SOGGA run on orthorhombic Mg3La2YZn6In3 (F222, no. 22) (remark: doubtful: it includes the strain energy of another functional's geometry) finished: formation energy from the elements = -0.31 eV per atom
DFT-PBEsol run on YMnSiN, thin (100)-oriented layer, thickness ≈ 7 Å, indices referred to the ordered cell finished: D(E) averaged from about 0.2 eV below to about 0.2 eV above E_F = 0.545 states/eV per atom, spin polarization near E_F = -14.74 %, largest atomic spin magnetic moment = 2.546 Bohr magnetons
HSE06+D3 run on monoclinic Bi5SbSe2Te7 (Cm, no. 8), 2D sheet, thickness 1 layer finished: ionization potential = 5.57 eV
hybrid DFT (HSE06) run on cubic titanium trialuminide, (111) facet, film 11.4 angstroms in thickness finished: E_vac − E_F = 4.40 eV